Simulation summary

NaCl-type SnTe, -2.4% uniaxial strain along [001]
functional: PET-MAD-S 1.6 (machine-learned potential)
strain energy: 6.326 meV atom⁻¹
uniaxial stress (tension positive): -2.714 GPa

PtRhCo8 (space group #83), +2% biaxial strain in the (001) plane
functional: DFT (r2SCAN)
remark: doubtful
strain energy: 4.234 meV atom⁻¹

rhombohedral ScCuO2, +4.5% biaxial strain in the (0001) plane, other dimensions held
functional: rigid-ion Morse (force field)
strain energy: 41.89 meV atom⁻¹
mean in-plane normal stress in the tension-positive convention: 10.53 GPa

YAlCl6 (space group #5), +1% biaxial strain in the (001) plane
functional: rev-vdW-DF2
strain energy: 0.572 meV atom⁻¹
mean in-plane normal stress in the tension-positive convention: 0.586 GPa